1. Si: silicon with 1 C and 2 In added, and 2 Si removed, structure b70085: PBEsol ΔE vs. initial structure -1.30 eV